{"compound": "W(110), with half a layer of O in threefold hollows (2×1)", "system": "surface W atom (bonded to O and 10 W, and to Cl of the adsorbate; 1.2 Å below the adsorbate-free surface's top heavy atom; one of 3 alike) beside reacted HfCl4 (split into Cl3Hf (on O and W) and Cl (on W)), coverage 0.88 per nm²", "method": "PBEsol ΔSCF on r²SCAN+rVV10 geometries", "remark": "its lab check passed, but had no case like this; other products may be lower", "W 4f7/2 BE (vs. E_F, one-point calibration to experiment) [eV]": 31.58, "ΔE_B(W 4f7/2) relative to the substrate line [eV]": 0.19}